formula; symmetry; functional; result
KBiScRuO6; R3, rhombohedral; HSE06 hybrid DFT; "calculated least direct gap 2.31 eV; density 6.25 g/cm³"
YSc2N3; P-3m1, trigonal; HSE06 hybrid DFT; "calculated least direct gap 1.76 eV; density 4.94 g/cm³; energy above competing phases 54 meV/atom"
gadolinium monoxide; P-3m1, trigonal; r2SCAN meta-GGA; calculated least direct gap 0.86 eV
NaCaGd2Y3O5Br2Cl4; Cm, monoclinic; HSE06 hybrid DFT; calculated least direct gap 1.70 eV
Mg2Sn3O8; P63mc, hexagonal; HSE06 hybrid DFT; calculated least direct gap 3.96 eV
Fe4Mo2O9; P-1, triclinic; r2SCANh; "calculated least direct gap 1.10 eV; density 5.93 g/cm³"
Na2MgS2; Ibam, orthorhombic; HSE06 hybrid DFT; "calculated least direct gap 3.77 eV; density 1.98 g/cm³; energy above competing phases 25 meV/atom"
Si4C3NF; Pnma, orthorhombic; HSE06 hybrid DFT; calculated least direct gap 2.71 eV